First-principles data

Formula & Symmetry & Case & Functional & Electronic density of states near the Fermi level (within about 0.2 eV) [states/eV per atom] \\
\hline
TiNiSi2 & Pmn21 & (100) surface, 9.5 Å film & r²SCAN+rVV10 & 0.440 \\